Computed values

crystal & system & method & remark & core-level C 1s binding-energy shift (relative to C bonded to 2 C and Si in gaseous SiPh(OMe)3) [eV] \\
\hline
amorphous SiO2 bearing 4.1 OH groups per square nanometer & C atom (in C7H8OSi; bonded to 2 C and Si) of the adsorbed product of the step O-H* + O-SiPh(OMe)2* → (O)2SiPh(OMe)* + MeOH (earlier: SiPh(OMe)3 binds at O-H and loses OMe as MeOH), adsorbate coverage of 0.69 per nm² & HSE06 ΔSCF on r2SCAN+rVV10 geometries & not checked against measurements; one small patch, and a learned potential made the glass; the surface is metastable, as it has a lower form; the product may have lower forms & 0.34 \\